With DD-PBE0 on HSE06 geometries, we obtain for Al on Zr's site next to W on Hf's site in HfZrO4 in Pc (polar orthorhombic phase, Hf and Zr in alternate (001) planes, charge -2, spin 3/2, about C1 symmetry, nucleus: W with 6 O at 2.08 to 2.24 Å, part of the defect and with the most spin) (remark: transition-metal guests' couplings missed their lab check; the orbital term is left out, and may be large; the isotropic part lacks core polarization) an axial part b of the tungsten-183 hyperfine interaction (A∥ = a_iso + 2b) of -2.54 MHz.